Calculated properties

- bare Co(0001), Mo atom (bonded to O and 4 Cl, and to 2 Co of the surface) of intact adsorbed MoOCl4, coverage 1.19 per nm²: r2SCAN+rVV10 (remark: at best metastable, as a reacted form is lower) Mo-O bond distance 1.92 angstrom, d$_{min}$(Mo–Cl) 2.31 angstrom, longest Mo–Cl bond length 2.66 angstrom, shortest Mo–Co bond length to the surface 2.44 angstrom, max. Mo-Co bond length (adsorbate-substrate) 3.15 angstrom, perpendicular height above the outermost heavy atom of the adsorbate-free substrate 2.1 angstrom